DFT results

At the r2SCAN+rVV10 level, SnGa2CdAs4 (I-42m) shows an avg. Bader vol. (Cd) of 22.5 Å^3, an avg. Bader vol. (Ga) of 17.2 Å^3, an avg. Bader vol. (Sn) of 24.5 Å^3 and an avg. Bader vol. (As) of 29.9 Å^3.
According to r2SCAN+rVV10, NpY3Rb3S8 (R-3m) has an avg. Bader vol. (Rb) of 28.0 Å^3, an avg. Bader vol. (Y) of 14.6 Å^3, an avg. Bader vol. (Np) of 19.1 Å^3 and an avg. Bader vol. (S) of 33.7 Å^3.
According to DFT (r2SCAN), RuCo2Nb (P4/mmm) has an avg. Bader vol. (Nb) of 12.4 Å^3, an avg. Bader vol. (Co) of 12.0 Å^3 and an avg. Bader vol. (Ru) of 16.2 Å^3.
According to DFT (r2SCAN), BiNiTi3 (P21/m) has an avg. Bader vol. (Ti) of 13.1 Å^3, an avg. Bader vol. (Ni) of 18.2 Å^3 and an avg. Bader vol. (Bi) of 32.3 Å^3.
At the DFT (r2SCAN) level, Ga2CuPd4Y (R-3m) shows an avg. Bader vol. (Y) of 14.9 Å^3, an avg. Bader vol. (Pd) of 19.1 Å^3, an avg. Bader vol. (Cu) of 11.0 Å^3 and an avg. Bader vol. (Ga) of 13.8 Å^3.
At the DFT (r2SCAN) level, MnPdAs (P-62m) shows an avg. Bader vol. (Mn) of 12.1 Å^3, an avg. Bader vol. (Pd) of 17.5 Å^3 and an avg. Bader vol. (As) of 18.8 Å^3.
According to r2SCAN+rVV10, C11H13N2O2PS (P-1) has an avg. Bader vol. (C) of 9.5 Å^3, an avg. Bader vol. (H) of 6.3 Å^3, an avg. Bader vol. (P) of 4.9 Å^3, an avg. Bader vol. (O) of 15.6 Å^3, an avg. Bader vol. (N) of 11.8 Å^3 and an avg. Bader vol. (S) of 37.3 Å^3.
At the DFT (r2SCAN) level, YLiCl4 (I41/a) shows an avg. Bader vol. (Li) of 3.7 Å^3, an avg. Bader vol. (Y) of 14.0 Å^3 and an avg. Bader vol. (Cl) of 29.4 Å^3.